HSE06 hybrid DFT predicts that an O vacancy with added S near the interface of amorphous SiO2 on amorphous InGaZnO4 (0.7 Å into the amorphous InGaZnO4 from interface 2) (remark: one site in one model; a lower structure may be missing; not checked against measurements) has a binding energy of S relative to a free S atom (positive if bound), charge state +2 before and after binding of 1.98 eV, a dissociation energy for release of a free S atom, EF = E_VBM of a-InGaZnO4 of 1.98 eV, an E_bind of S (isolated-atom reference, positive = stable against loss of the atom), EF at mid-gap of amorphous InGaZnO4 of 1.98 eV and an E_bind of S (isolated-atom reference, positive = stable against loss of the atom), EF at the amorphous InGaZnO4 CBM of 3.45 eV.